Calculated properties

Ge-I, substitutional As impurity (As_{Ge}), N_defect = 1e20 cm^-3, charge state +1, free-carrier scattering omitted
functional: PBEsol (partly with r2SCAN force constants) + T-matrix and Boltzmann transport
remark: the same calculation in r2SCAN missed its lab check on dopants that give free carriers; the host's gap nearly or wholly closes in this functional
mean phonon-defect scattering rate from the mass change alone (0.5 THz): 1.4e-05 ns⁻¹
mean phonon-defect scattering rate from the mass change alone (1 THz): 0.00027 ns⁻¹
mean phonon-defect scattering rate from the mass change alone (1.5 THz): 0.0025 ns⁻¹
mean phonon-defect scattering rate from the mass change alone (2 THz): 0.021 ns⁻¹
mean phonon-defect scattering rate from the mass change alone (3 THz): 0.034 ns⁻¹
mean phonon-defect scattering rate from the mass change alone (4 THz): 0.0086 ns⁻¹

gaseous Si(NCO)3, name: tris(isocyanato)silicon
functional: ωB97M-V without VV10//ωB97X-D3(BJ)
remark: not checked against measurements
mean static electronic polarizability: 14.2 Å³

bcc Mo(110) / 4 atomic planes of bcc Ta(110) / bcc W(110) junction, bottom-up layer order, up to 2.7% applied strain, close-packed rows parallel
functional: DFT-PBEsol
remark: the same calculation in r2SCAN missed its lab check; an idealized interface
work of adhesion (between the lower Mo and the Ta): 6.12 J/m²
work of adhesion (between the Ta and the upper W): 6.52 J/m²

a-In–Ga–Zn–O with cation ratio In:Ga:Zn = 2:2:1, O atom (of a hydroxyl; neighbours Ga at 1.94 Å (which has 4 O), In at 2.23 Å (6 O), In at 2.36 Å (6 O); H at 0.984 Å; 0.98 Å from the defect) at interstitial H (charge -1; as a hydroxyl; nearest metals Ga at 2.6 Å, In at 2.6 Å, Ga at 2.6 Å, In at 2.7 Å and Ga at 3.1 Å)
functional: r2SCAN ΔSCF
remark: a learned potential made the glass; it may ionize in a larger cell; metals trap two of the electrons, and in HSE06 such forms are almost never as stable as charge +1; without the cell's charged background, about 0.2 eV higher per unit of positive charge
core-level O 1s binding-energy shift (relative to its element's mean in the defect-free film): 2.14 eV

bare TiN(100), surface Ti atom (bonded to 5 N, and to F of the adsorbate; 0.1 Å above the adsorbate-free surface's top heavy atom) beside adsorbed atomic F, coverage 0.86 per nm²
functional: r2SCAN ΔSCF on r2SCAN+rVV10 geometries
remark: its lab check passed, but had no case like this
core-level Ti 2p3/2 binding-energy shift (relative to the substrate's own line): 0.89 eV
initial-state part of the Ti 2p3/2 shift (relative to the substrate's own line): 0.87 eV
final-state (screening) part of the Ti 2p3/2 shift (relative to the substrate's own line): 0.02 eV

amorphous InGaZnO4 with a low mass density of 5.53 g cm⁻³, metal with a share of the trapped electrons at interstitial H (charge -1; with two electrons trapped on metals)
functional: r2SCAN ΔSCF
remark: not checked against measurements; a learned potential made the glass; most sites may ionize in a larger cell; some sites include a lasting rearrangement of the glass; most sites are probably less stable than at charge +1
scatter (1σ) of the core-level Zn 2p binding-energy shift (over 8 sites where that is Zn): 0.19 eV

gaseous VOF2⁻, triplet, anion of: difluorooxovanadium
functional: ωB97M-V//ωB97X-D3(BJ)
remark: the singlet is spin-contaminated, so the true gap may differ much
electronic energy of the singlet relative to the triplet: 0.25 eV

a-SiO2 with a surface OH coverage of 4.1 per nm², tricarbonyl(cycloheptatriene)molybdenum adsorbed on a full inhibitor layer of bis(dimethylamino)dimethylsilane (bound by SiMe2(NMe2)2 + H* → SiC4H12N* + C2H7N; 2.1 per nm²), less one molecule per cell,, 1.45 nm² supercell
functional: rev-vdW-DF2//r2SCAN+rVV10
remark: not checked against measurements; one patch of a glass that a learned potential made; the reference layer relaxed to a lower form; the slab has a lower form
molecular adsorption energy (negative if bound): -0.72 eV